Within PBE, neutral antisite Ta on the Y sublattice in M'-type YTaO$_{4}$ (calculated in a cell of 24 atoms) (remark: doubtful) is found to have a M$_{tot}$ per cell of 2 μ_B. Within LDA, a neutral missing Zr atom in ordered Zr$_{0.5}$Ti$_{0.5}$S$_{2}$ (P-3m1, no. 164) (calculated in a cell of 24 atoms) (remark: doubtful: the moment doesn't fit the electron count, so bands are partly filled on this k-mesh) is found to have a M$_{tot}$ per cell of 1.379 μ_B and a highest spin magnetic moment among all atomic sites of 0.118 μ_B.